Calculated properties

| crystal | space group | case | method | remark | result |
|---|---|---|---|---|---|
| amorphous SiO2 with 4.1 OH groups/nm² | - | adsorbed product of the step O-H* + O-Si(nPr)Cl2* → (O)2Si(nPr)Cl* + HCl (earlier: Si(nPr)Cl3 binds at O-H and loses Cl as HCl), coverage = 0.69/nm2 | r2SCAN on r2SCAN+rVV10 geometries | one small patch, and a learned potential made the glass; the surface is metastable, as it has a lower form; the product may have lower forms | vacuum-level shift upon adsorption (vs. the adsorbate-free surface) -0.17 eV |
| beta-Ga2O3 | C2/m | C on O's site next to Mg on Ga's site, charge +2, at a 6-fold site of Ga and a 3-fold site of O, C1 symmetry, atom: the defect's C, with 2 O and 1 Ga as neighbours | DFT (r2SCAN) | - | Einstein frequency along the stiffest axis (all other atoms fixed) 932 cm-1; Einstein wavenumber along the intermediate principal axis (all other atoms fixed) 817 cm-1; single-atom vibrational frequency in the softest direction with all other atoms frozen 485 cm-1 |
| bare Ru(0001) | - | ordered monolayer of the alkyne C20H38 (R-C≡CH → RCC* + ½ H2, R = octadecyl), 3.97 molecules per nm², 1 per cell | rev-vdW-DF2 | this kind of calculation missed its lab check | coating thickness t (highest atom of the surface before coating to highest atom of the monolayer, H ignored) 17.8 Å |
| GaF3(01-12) slab at its fivefold-coordinated site | - | reaction Ga(NMe2)2* + F* → Ga vacancy + GaF(NMe2)2(g) at a top Ga atom (originally bonded to 5 F), lateral cell area of 2.01 nm² | rev-vdW-DF2//r2SCAN+rVV10 | not checked against measurements; a state may be metastable | energy cost of releasing the etch product from the surface into the gas phase 3.92 eV |
| β-Si3N4(0001) (6.0 NH2/nm², 6.0 NH/nm²) | - | C atom (in a molecule with no bond to the surface; bonded to 2 O and C) of intact adsorbed acetic acid, coverage = 0.67/nm2 | PBEsol ΔSCF on r2SCAN+rVV10 geometries | its lab check passed, but had no case like this; less sure, as electrons probably drifted into a level that the hole pulls down | carbon 1s ionisation energy referred to the adsorbate-free surface's vacuum level after calibration against a single measured line 292.76 eV |
| Pt | Fm-3m | B–vacancy complex | RPBE on rescaled r2SCAN geometries | not checked against measurements; run without spin, though r2SCAN would give the crystal moments | log₁₀(N_vac/N_host) for a trapped B fraction of 0.5 at T = 100 °C -2.7; log₁₀(N_vac/N_host) for a trapped B fraction of 0.5 at T = 400 °C -1.9; log₁₀(N_vac/N_host) for a trapped B fraction of 0.5 at T = 800 °C -1.5 |
| Rh | Fm-3m | free-standing 1.06 nm diameter [111] nanowire, 42 atoms per repeat | RPBE on rescaled r2SCAN geometries | functionals differ widely on its moments | DOS at E_F 1.77 states/(eV atom) |
| otherwise Cl-covered Si(001)-2×1 | - | reaction PCl3(g) → PCl2* + Cl* (dissociative adsorption) at the two atoms of one dimer (bare Si and bare Si), 2.36 nm² cell | transition-state theory on r2SCAN+rVV10 | this method missed its lab check on barriers | log_10 r for barrier crossing from the gas phase (r in s⁻¹ per unoccupied site, p = 1 Torr, T = 1000 °C) 4.2 |
| gaseous AlH2(SiMe3)⁻ | - | doublet, anion of: dihydrido(trimethylsilyl)aluminium | ωB97X-D3(BJ) | - | zero-point energy 3.340 eV |
| amorphous In-Ga-Zn-O (In:Ga:Zn = 1:1:4) | - | In atom (with a share of the trapped electrons; neighbours O at 2.13, 2.13 and 2.14 Å; nearest metal In at 2.76 Å; 3.46 Å from the defect) at interstitial H (charge -1; as a hydroxyl; nearest metals Zn at 2.4 Å, Zn at 2.4 Å, Ga at 3.1 Å, In at 3.4 Å and Ga at 3.4 Å) | DFT (r2SCAN) | not checked against measurements; a learned potential made the glass; metals trap two of the electrons, and in HSE06 such forms are almost never as stable as charge +1; without the cell's charged background, about 0.2 eV higher per unit of positive charge; with the core hole its sign may differ | initial-state In 1s binding energy relative to the average for indium in the defect-free film 0.24 eV; initial-state contribution to the In 1s binding energy shift, referenced to the same atom with no defect present 0.10 eV |
| the gas-phase reaction SnH3(OiPr) → SnH4 + Me2CO | - | - | transition-state theory on PBE0-D3(BJ) | not checked against measurements | decadic logarithm of k∞ in s⁻¹ at a temperature of 200 °C -9.1; decadic logarithm of k∞ in s⁻¹ at a temperature of 300 °C -5.2; decadic logarithm of k∞ in s⁻¹ at a temperature of 400 °C -2.5 |
| reaction Ta((CH3)3CN)(N(CH3)2)2* → Ta(N(CH3)2)2* + (CH3)3CN* on Si-terminated TaSi2(10-12) | - | - | rev-vdW-DF2 | this method missed its lab check | intrinsic activation energy of the surface step, from the adsorbed reactant 1.39 eV |